{"compound": "a free-standing (01-12) film of 8 cation layers cut from α (corundum, R-3c) Al2O3", "system": "indexed on a 4.8 × 4.8 × 13.0 Å cell, 2×2 cell, bare, doped with 1 La for Al per 97 Å² cell, dopants in the outermost cation layer", "method": "PBEsol on r2SCAN+rVV10 geometries", "remark": "the same calculation in r2SCAN+rVV10 missed its lab check", "segregation energy E_seg relative to the centre of the film (negative if favourable) [eV per La]": -4.346}